Simulation summary

tetragonal intermetallic SrAuZn3 [I4mm, no. 107], V_Sr⁰ defect, 25-atom host supercell, chemical potentials taken from the elemental phases by r²SCAN+SOC -> defect formation energy 3.2 eV
orthorhombic silver tin selenide (Ag2SnSe3) [Fdd2, no. 43], Na_Ag defect (site 1 of 3), 1-in-8 replacement by HSE06 (remark: doubtful) -> calculated widest gap near the Fermi level 0.511 eV; vs measured: undoped Ag2SnSe3 (phase not stated): band gap 0.81 eV (293 K, photoelectric measurements)
Sc4NiCu3 [P4/mmm] by LDA -> density of states within about 0.4 eV of the Fermi level 0.822 states/eV per atom
trigonal chromium titanium niobium nitride (Cr2Ti3NbN6) [P3m1, no. 156], O_i⁰ defect, supercell size: 48 atoms by r2SCAN -> largest shift of a host atom 0.281 Å
tetragonal intermetallic Ca3Cu4Ga4 [I-42m, no. 121], Al_Ga defect, 1-in-12 replacement by PBEsol -> density of states within about 0.4 eV of the Fermi level 0.465 states/eV per atom
In8Ga4Sb9P3 [Fmm2] by PBEsol -> energy of mixing from In2GaP3 and In2GaSb3 in the P-4m2 structure 21.38 meV/atom
trigonal intermetallic Ru3RhPt2 [P3m1, no. 156], (11-20)-oriented surface, 4.1 Å thick film by HSE06 -> calculated band gap 0.0 eV
La2AuAl7 [P4mm], Si substituting for Al (site 2 of 5), 1 in 28 by HSE06 -> substitution energy 0.2 eV